Calculated properties

CrMoCN(11-20) (space group P3m1), t_film = 7.0 Å by GGA-PBE (remark: doubtful) -> work function φ 4.18 eV
Sr2CN2Cl2 (space group C2/m) by HSE06@PBE -> calculated bandgap 5.54 eV
YNi2Si2 (space group I4/mmm), (100) surface, 7.8 Å film by GGA-PBE (remark: doubtful: it includes the strain energy of another functional's geometry) -> surface energy σ 1.82 J m⁻²
MnSe (manganese selenide), (001) slab, ~8 Å thick, outermost Mn replaced by Ni by GGA-PBE -> calculated bandgap 0.00 eV
CdGeBr6, two-dimensional crystal by GGA-PBEsol -> cell length a 6.662 angstrom, mean distance to the closest neighbouring atom 2.527 angstrom, out-of-plane distance between the outermost atoms 2.955 angstrom, average bond length from Br to its 2 closest atoms 2.621 angstrom
AlBN2(010) (space group Cm), t_film = 6.7 Å by HSE06@PBE -> calculated bandgap 3.36 eV
MgGeN2 (space group P3m1), neutral Mg vacancy, 36-atom cell, from the pure elements by MACE-MPA-0 (machine-learned potential) -> energy of formation 6.76 eV
HfSi2 (hafnium disilicide), (001) slab, ~9 Å thick, outermost Hf replaced by Zr by GGA-PBEsol -> work function φ 4.31 eV
NaH (sodium hydride) (space group I4/mmm), V_Na[0] center, +0.5% biaxial strain in the (001) plane, 32-atom supercell by PBE+D3 -> total spin moment per cell 0.992 μ_B, largest atomic spin magnetic moment 0.037 μ_B
TaVN2 (space group P-6) by GGA-PBEsol -> cell length a 5.040 angstrom, unit-cell edge length c 5.633 angstrom
PdPtSbBi (space group P3m1) by MACE-MPA-0 (machine-learned potential) (remark: without LO-TO splitting) -> highest optical phonon frequency at Γ 164 cm-1
Li2PdO2 (space group Immm), (010) surface, 7.6 Å film by r2SCAN meta-GGA -> electron affinity (EA) 2.80 eV
Al2NP (space group P3m1), (11-20) surface, 3.5 Å film by LAK -> electron affinity (EA) 2.81 eV
Ta2NbSi6(001) (space group C222), t_film = 19.7 Å by GGA-PBEsol -> work function φ 4.24 eV
Cd2AlGa3Se8 (space group C2) by r2SCAN meta-GGA -> E_form -0.80 eV atom⁻¹
zinc-blende CdS (space group F-43m), (110) surface, 6.2 Å film by HSE06@PBE -> calculated bandgap 2.67 eV; vs expt.: bulk CdS (sphalerite, F-43m): band gap 2.42 eV (298 K)